r²SCAN+SOC gives a neutral H interstitial in HfTi2N3 (P-1) (24-atom cell, from the pure elements) (remark: doubtful: it includes the strain energy of another functional's geometry) a formation energy E_f of 2.04 eV.

r²SCAN+D4 predicts that phosphorus-site sulfur in ordered GaP0.25As0.25Sb0.5 (I-4) (1 in 4) has a substitution energy E_sub of 0.48 eV.

r²SCAN predicts that LuAlSi (100) (Cmcm) (7.9 Å film) has a theoretical energy band gap of 0.00 eV.

PET-OMat-S (machine-learned potential) gives Sc2Mn3Al (R-3m) an elastic constant C44 of 56.50 GPa, a ν_H of 0.290, a v_L (polycrystal) of 5.952 km s⁻¹, an isotropic aggregate V_S of 3.237 km s⁻¹ and an elastic-constant Debye temperature T_D of 437.4 K.

Experiment gives Ca3CoRhO6 (R-3c) an ordered moment of 3.7 μB (for Co, along c, ordered trigonal prismatic Co site, neutron diffraction). SCAN+rVV10 predicts that Ca3CoRhO6 (R-3c) has a density of states N(E) averaged over approximately E_F ± 0.4 eV of 0.419 states/eV per atom, a spin polarisation of the electronic states near the Fermi level of -74.00 % and a maximum site-projected spin moment of 2.859 Bohr magnetons.

r²SCAN gives KNa2VSe4 (I-42m) an atomic volume of 29.3 Å^3/atom.

r²SCAN predicts that nitrogen-site sulfur (next to 6 Nb) in HfTa2Nb3N6 (P-6m2) (1 in 24) has a density of states N(E) averaged over approximately E_F ± 0.4 eV of 0.220 states/eV per atom.

DFT-LDA gives the (11-20) surface of In3Te (R-3m) (4.1 Å film) (remark: doubtful) a density of states N(E) averaged over approximately E_F ± 0.2 eV of 0.367 states/eV per atom.

PET-MAD-S 1.6 (machine-learned potential) predicts that Zr2TiPd4Sb4 (I-42m) has a bulk elastic modulus of 103 GPa.

PET-MAD-S 1.6 (machine-learned potential) predicts that NaMoO3F (010) (P2_1/m) (3.7 Å film) has a surface formation energy of 0.35 J/m².

r²SCAN+rVV10 predicts that CoC14N2H18O5 (Pm) has a maximum site-projected spin moment of 2.592 Bohr magnetons.

GGA-PBEsol gives titanium-site vanadium in TiCu2Al (Fm-3m) (25% V) a density of states N(E) averaged over approximately E_F ± 0.4 eV of 0.551 states/eV per atom, a spin polarisation of the electronic states near the Fermi level of 27.07 % and a maximum site-projected spin moment of 1.473 Bohr magnetons.

HSE predicts that a neutral argon interstitial defect in Sr2CaCu2 (P4/mbm) (30-atom cell, from the pure elements) (remark: doubtful: it includes the strain energy of another functional's geometry) has a formation energy E_f of 2.87 eV.

r²SCAN+D3(BJ) gives Mo3Re2S7Te3 (Cm) a formation enthalpy of -0.62 eV/atom.

DFT-LDA gives SrCuGe (P6_3/mmc) (remark: doubtful: it includes the strain energy of another functional's geometry) a formation enthalpy of -0.42 eV/atom.

BEEF-vdW gives a neutral aluminum-on-yttrium antisite (next to 1 Al and 7 Zn) in Y6Zn5Al (Cmmm) (36-atom cell, from the pure elements) (remark: doubtful: it includes the strain energy of another functional's geometry) a formation energy E_f of 0.64 eV.

MVS gives a neutral carbon vacancy (site 1 of 3) in Zr8C4O (P-4m2) (26-atom cell) a density of states N(E) averaged over approximately E_F ± 0.4 eV of 0.491 states/eV per atom.

HSE predicts that C14 Laves phase YbCd2 has a density of states N(E) averaged over approximately E_F ± 0.4 eV of 0.421 states/eV per atom.

DFT-LDA predicts that a free-standing 2D crystal of ordered GaSe0.5S0.5 has a CBM depth below vacuum of 4.14 eV.

r²SCAN gives P substituting for N (next to 4 Ti and 2 W) in Ti2W2N3 (I4/mmm) (1 in 15) a lattice parameter a of 4.279 angstrom, a lattice parameter c of 8.422 angstrom, an average distance from the dopant site to its 6 nearest neighbors of 2.286 angstrom and an atomic volume change ΔΩ/Ω_0 of 3.233 %.

DFT-LDA predicts that ZnAl3 (010) (C2/m) (5.6 Å film) has an E_vac − E_F of 4.33 eV.

HSE gives La5As4Bi (11-20) (R-3m) (6.5 Å film) a density of states N(E) averaged over approximately E_F ± 0.2 eV of 0.396 states/eV per atom.

r²SCAN predicts that Y2AuZn (Fm-3m) (remark: doubtful) has a mean Fermi speed of 4.895 10⁵ m/s.

CAM-B3LYP gives ordered Sn2.5Si0.5N4 (Pm) a theoretical energy band gap of 4.90 eV.